{"formula": "aqueous-phase B–O bond scission by H2O in the B(OH)2–OSi(OH)3 cluster model of borosilicate glass", "case": "6 further explicit waters, in pure water, associative path", "xc": "PBE0-D3(BJ)/SMD//B3LYP-D4", "remark": "this method missed its lab check; in ωB97M-V/SMD it lies below a neighboring minimum, so is no barrier from that side", "Gibbs free energy change from the isolated reactants to the second transition state (hydrogen transfer) at 25 °C [kJ mol⁻¹]": 16.6, "G_rel of the 4th TS (B–O bond-breaking step, 25 °C, separated reactants as reference) [kJ mol⁻¹]": 36.5}
{"formula": "Br2-induced oxidation in water of the Cd–Te linkage in a Cd(OH)(H2O)2–TeH cluster representing CdTe", "case": "3 further explicit waters, etchant at 1 mol/L, multistep oxidation", "xc": "ωB97M-V/SMD//B3LYP-D4", "remark": "this method missed its lab check; no saddle was found, so a constrained structure stands in for it; in ωB97M-V/SMD it lies below a neighboring minimum, so is no barrier from that side; a structure keeps a stray imaginary mode; includes the metal's uptake of water; the metal may hold too few waters", "free energy of the Br–Br cleavage transition state TS2 at 25 °C relative to the reactants at infinite separation [kJ mol⁻¹]": -87.2}
{"formula": "aqueous cleavage of the Si-O bond of Si(OH)-O at a corner of the cube Si8O12, whose other corners bear H (a cluster model of SiO2) by acid hydrolysis with H3O⁺", "case": "3 further explicit waters, etchant at 1 mol/L, associative path", "xc": "ωB97M-V/C-PCM//B3LYP-D4", "remark": "this method missed its lab check; in ωB97M-V/SMD it lies below a neighboring minimum, so is no barrier from that side; probably too high, as the hydronium must stay beside the bond", "Gibbs free energy of TS2 (2 H transfers) relative to the separated reactants at 25 °C [kJ mol⁻¹]": 97.6}
{"formula": "HF2⁻ attack, with NH4⁺, on the Si-Si bond of SiH-Si in water, at a corner site of a ten-atom Si cluster capped with H that models a Si(111) surface", "case": "3 further explicit waters, etchant at 1 mol/L, its parts already together, associative path", "xc": "ωB97M-V/SMD//B3LYP-D4", "remark": "this method missed its lab check; no saddle was found, so a constrained structure stands in for it", "free energy of the Si–Si cleavage transition state TS2 at 25 °C relative to the reactants at infinite separation [kJ mol⁻¹]": 115.4}
{"formula": "aqueous reaction of the F⁻ ion with BF2-OSi(OH)3 (a cluster representing borosilicate glass) that breaks the B-O bond", "case": "3 further explicit waters, etchant at 1 mol/L, associative path", "xc": "LC-ωPBE-D3(BJ)/SMD//B3LYP-D4", "remark": "this method missed its lab check; the vibrations don't confirm a saddle", "Gibbs energy of the second transition state relative to the separated reactants (B-F forms, B-O breaks and H transfer, 25 °C) [kJ/mol]": 24.2}
{"formula": "aqueous-phase scission of the Si-N linkage of the cluster Si(OH)2F-NHSiH3 (model for Si3N4) by HO2⁻, keeping the anion's O-O bond unbroken", "case": "3 further explicit waters, etchant at 1 mol/L, associative path", "xc": "PBE0-D3(BJ)/SMD//B3LYP-D4", "remark": "this method missed its lab check; in ωB97M-V/SMD it lies below a neighboring minimum, so is no barrier from that side", "Gibbs free energy change from the isolated reactants to the second transition state (hydrogen transfer) at 25 °C [kJ mol⁻¹]": 3.9}
{"formula": "the aqueous cleavage of the Si-N bond of Si(OSiH3)3-NHSiH3 (a cluster model of silicon oxynitride) by water (helped by NH3)", "case": "3 further explicit waters, etchant at 1 mol/L, associative path", "xc": "PBE0-D3(BJ)/SMD//B3LYP-D4", "remark": "this method missed its lab check; in ωB97M-V/SMD it lies below a neighboring minimum, so is no barrier from that side", "Gibbs free energy change from the isolated reactants to the second transition state (hydrogen transfer) at 25 °C [kJ mol⁻¹]": 49.9}
{"formula": "aqueous cleavage of the Si-O bond of Si(OH)2-O in the ring Si(OH)2O(SiH2O)4 (a cluster model of SiO2) by HF with HCl", "case": "3 further explicit waters, etchant at 1 mol/L, its parts already together, associative path", "xc": "r2SCAN-D4/SMD//B3LYP-D4", "remark": "this method missed its lab check; in ωB97M-V/SMD it lies below a neighboring minimum, so is no barrier from that side", "Gibbs free energy change from the isolated reactants to the second transition state (hydrogen transfer) at 25 °C [kJ mol⁻¹]": 34.7}
{"formula": "H3PO4-assisted hydrolysis of the Ge–Ge bond in the germanium cluster model Ge(GeH3)3-GeH3 in aqueous solution", "case": "3 further explicit waters, etchant at 1 mol/L, direct path with no adduct", "xc": "PBE0-D3(BJ)/SMD//B3LYP-D4", "remark": "this method missed its lab check; in ωB97M-V/SMD it lies below a neighboring minimum, so is no barrier from that side", "Gibbs free energy change from the isolated reactants to the second transition state (hydrogen transfer) at 25 °C [kJ mol⁻¹]": 156.6}
{"formula": "HF-induced splitting of SiH2(GeH3)-GeH3 (SiGe model cluster) at its Si–Ge bond under aqueous conditions", "case": "4 further explicit waters, etchant at 1 mol/L, associative path", "xc": "LC-ωPBE-D3(BJ)/SMD//B3LYP-D4", "remark": "this method missed its lab check; in ωB97M-V/SMD it lies below a neighboring minimum, so is no barrier from that side", "G_rel(TS2) at 25 °C (Si–Ge bond rupture, isolated reactants = 0) [kJ mol⁻¹]": 104.5, "Gibbs energy ΔG of transition state 3 (hydrogen transfer step) with respect to infinitely separated reactants at 25 °C [kJ mol⁻¹]": 106.2}
{"formula": "aqueous-phase Si–Br cleavage through HF attack on a Si(SiH3)3–Br cluster representing silicon after halogen etching", "case": "3 further explicit waters, etchant at 1 mol/L, associative path", "xc": "ωB97M-V/SMD//B3LYP-D4", "remark": "this method missed its lab check; no saddle was found, so a constrained structure stands in for it", "G_rel(TS2) at 25 °C (Si–Br bond rupture, isolated reactants = 0) [kJ mol⁻¹]": -2.3}
{"formula": "bond-cleaving attack of HF, accompanied by AcOH, on the Si–N bond of the Si3N4 cluster model Si(NH2)2(OH)-NHSiH3 in water", "case": "3 further explicit waters, etchant at 1 mol/L, its parts already together, associative path", "xc": "ωB97M-V/SMD//B3LYP-D4", "remark": "this method missed its lab check; in ωB97M-V/SMD it lies below a neighboring minimum, so is no barrier from that side", "Gibbs free energy change from the isolated reactants to the second transition state (hydrogen transfer) at 25 °C [kJ mol⁻¹]": -56.8, "G(TS4) − G(separated reactants) for H transfer at 25 °C [kJ mol⁻¹]": -67.5}
{"formula": "the aqueous cleavage of the Si-O bond of Si(OH)2F-OSi(OH)3 (a cluster model of SiO2) by acid hydrolysis with H3O⁺", "case": "4 further explicit waters, etchant at 1 mol/L, associative path", "xc": "ωB97M-V/C-PCM//B3LYP-D4", "remark": "this method missed its lab check; in ωB97M-V/SMD it lies below a neighboring minimum, so is no barrier from that side; probably too high, as the hydronium must stay beside the bond", "Gibbs free energy change from the isolated reactants to the second transition state (hydrogen transfer) at 25 °C [kJ mol⁻¹]": 53.7}
{"formula": "acetic acid-aided breaking of the Si-N bond in Si(NHSiH3)2(OH)-NHSiH3, a cluster representing silicon nitride, by water in aqueous solution", "case": "3 further explicit waters, etchant at 1 mol/L, associative path", "xc": "PBE0-D3(BJ)/SMD//B3LYP-D4", "remark": "this method missed its lab check; in ωB97M-V/SMD it lies below a neighboring minimum, so is no barrier from that side", "G_rel(TS2) at 25 °C (Si–N bond rupture, isolated reactants = 0) [kJ mol⁻¹]": 29.7}